r²SCAN+rVV10 run on a shorted capacitor of wurtzite AlN (0001) between B-ended ZrB2(0001) electrodes, 8 cation planes thick, AlB2-type ZrB2 strained to fit the film, abrupt single-domain model, at the interface that the polarization points toward (remark: not checked against measurements) finished: interfacial Al–B contact density (Al in the film, B in the electrode) = 12.0 per nm², smallest interatomic separation between film-side Al and electrode-side B = 2.22 Å, average Al(film)–B(electrode) contact distance = 2.22 Å
r²SCAN+rVV10 run on wurtzite AlN(0001) capacitor with B-terminated TiB2(0001) electrodes under short-circuit boundary conditions, 8 cation planes thick, AlB2-type TiB2 strained to fit the film, abrupt single-domain model, at the interface that the polarization points toward (remark: not checked against measurements) finished: interfacial Al–B contact density (Al in the film, B in the electrode) = 12.0 per nm², smallest interatomic separation between film-side Al and electrode-side B = 2.23 Å, average Al(film)–B(electrode) contact distance = 2.23 Å